crystal; symmetry; case; method; remark; total magnetic moment per atom [Bohr magnetons per atom]; experiment
monoclinic VSnSe4; P2/m; two-dimensional crystal, 2 layers thick; PBE+D3(BJ); doubtful; 0.1; -
cubic MnPtAs (110) surface; F-43m; 6.3 Å thin film; PBE; -; 1.3; -
Ni3Pd; Pmmn; (100) surface, 6.3 Å film; PBE; -; 0.6; -
tetragonal MnCrFe8B4Si2; I4/m; -; PBE; -; 0.9; -
cubic CsRbKCrF6; F-43m; -; PBEsol+U; -; 0.3; -
monoclinic nickel(II) tungstate (001) surface; P2/c; 9.8 Å thin film; PBEsol; -; 0.3; -
tetragonal vanadyl molybdate; P4/n; -; vdW-DF-cx; -; 0.1; -
MnFePBr; Pmm2; sheet, 3 layers; LDA; -; 1.0; -
NiFe; -; thin film exposing the (001) face, approximately 9 Å thick, {110} in cubic notation, with ruthenium replacing the outermost iron; LDA; -; 1.3; -
orthorhombic MoFe2B4 (001) surface; Immm; 12.5 Å thin film; PBEsol; -; 0.3; -
VCo2Sn; Fm-3m; -; PBEsol; -; 0.7; saturation moment per atom 0.3 μB (L2_1)
Co; -; (111) film, about 8 Å thick; LDA; -; 1.7; -